Simulation summary

| Compound | Symmetry | Case | Functional | Result |
|---|---|---|---|---|
| BaIrPb | P4/nmm | - | HSE06 | average DOS within approximately ±0.2 eV of the Fermi level 0.491 states/eV per atom |
| Mg2ZrGeO6 | No. 146 | - | r2SCAN | mass density 4.878 g/cm^3; average distance from each atom to its closest neighbor 1.951 Å; a 5.133 Å; unit-cell parameter c 13.81 Å; average nearest-neighbor distance at the 6-coordinate Ge site 1.924 Å |
| UNi2P2 | No. 139 | uniaxial strain ε = +1.5% along [110] | PBEsol+SOC | calculated energy band gap 0.0 eV |
| Zr2Si | P4/nmm | - | r2SCAN | average DOS within approximately ±0.2 eV of the Fermi level 0.630 states/eV per atom; G_Hill 64.84 GPa; E_Hill 165.3 GPa; C11 167.4 GPa; C12 106.0 GPa; C13 70.86 GPa |